DFT results

Compound, Method, Remark, r(Ta···N) of the scissile bond in the transition structure [angstrom], "ν_imag of the transition state (magnitude, slab frozen) [cm-1]", net Bader charge of the adsorbate at the transition state [e], Zero-point energy correction to the forward activation energy [eV]
reaction Ta((CH3)3CN)(NH3)* → Ta((CH3)3CN)* + NH3* on N-terminated ε-TaN(10-11), rev-vdW-DF2, "the barrier may be too low, as DFT didn't follow the whole path", 2.70, 136, -0.25, -0.03